Calculations on monoclinic BRbS3(0 0 1) [P21/c] (t_film = 5.6 Å) with r2SCAN yield an E_vac − E_VBM of 4.9 eV. With rev-vdW-DF2, we obtain for a 2D sheet of orthorhombic tungsten molybdenum telluride (WMoTe4) [Cmm2] (1L nanosheet) an E_vac − E_VBM of 4.8 eV.